With HSEsol, we obtain for Hg3In2S6 (space group P3m1) a theoretical smallest valence-to-conduction band gap at the same k-point of 0.180 eV. Calculations on MnFe2CoNi12 (space group R-3m) with GGA-PBEsol yield a crystallographic density Dx of 9.085 g/cm3, a mean nearest-neighbour (NN) spacing of 2.453 Å, a lattice parameter a of 4.934 Å, a unit-cell parameter c of 24.19 Å and an average distance from the Co site to its 12 nearest neighbors of 2.456 Å. Calculations on Zr2Ti3N5 (space group R-3m) (+4.5% shear strain between [0001] and [1-100]) with GGA-PBEsol yield a theoretical VBM–CBM gap of 0.00 eV. Calculations on AlNbO4 (space group P21) with GGA-PBEsol (remark: doubtful: it includes the strain energy of another functional's geometry) yield a formation energy per atom of -2.79 eV per atom. With GGA-PBEsol, we obtain for NaAlNBr (space group R3m) (at 3 GPa) a volumetric strain of -12.18 %. Calculations on RuTiCN (space group P6_3mc) with MACE-MPA-0 (machine-learned potential) (remark: without LO-TO splitting) yield a highest optical phonon frequency at Γ of 460 cm^-1. Calculations on ordered Mg0.5Zn0.5O (space group P-4m2) (-2.4% biaxial strain in the (110) plane) with GGA-PBE yield a volume per atom of 12.1 Å³/atom. Calculations on LiNbO3 (space group C2/m) with MACE-MPA-0 (machine-learned potential) yield a structural energy difference relative to the R-3 form of 31.80 meV/atom. Calculations on CeZr (space group R-3m) (+0.5% biaxial strain in the (0001) plane) with GGA-PBEsol yield a volume per atom of 24.1 Å³/atom. Calculations on MgSeO4 (space group Cmcm) with CHGNet 0.3.0 (machine-learned potential) yield a volume per atom of 12.7 Å³/atom. Calculations on ordered Ta0.6Nb0.4Ru (space group P2/m) with PET-OMat-S (machine-learned potential) yield a K0 of 236 GPa. Calculations on SbGa2P2As (space group Imm2) with LDA yield an average DOS within approximately ±0.2 eV of the Fermi level of 0.155 states/eV per atom. With GGA-PBEsol, we obtain for LaSn2 (space group Cmce) a volume per atom of 28.4 Å³/atom. Calculations on In3NSb2 (space group P3m1) with GGA-PBE yield an average DOS within approximately ±0.2 eV of the Fermi level of 0.260 states/eV per atom. Calculations on ScBi2AlO6 (space group R3) (+3% biaxial strain in the (0001) plane, other dimensions held) with HSE yield a theoretical VBM–CBM gap of 4.21 eV. Calculations on MgLaAlO4 (space group I4mm) with MACE-MPA-0 (machine-learned potential) (remark: without LO-TO splitting) yield a highest optical phonon frequency at Γ of 809 cm^-1.